W₃TaS₈ (space group P6̄m2, no. 187) by GFN1-xTB (tight binding) => computed bandgap energy 0.00 eV
C₁₈H₁₀Cl₂O₂S₂ (space group P1̄, no. 2), +1.5% uniaxial strain along [100] by PET-OMAD-S+D3(BJ) (machine-learned potential) => ΔE vs. the undeformed cell 0.055 meV atom⁻¹, uniaxial stress σ (positive in tension) 0.078 GPa
C₆H₄F₄Br₂P₂ (space group P1̄, no. 2) by RS-DDH => computed minimum direct energy gap 5.258 eV
RuAgF₆ (space group R3̄, no. 148), -2.4% uniaxial strain along [0001] by DFT (r2SCAN) (remark: doubtful) => me* 1.88 mₑ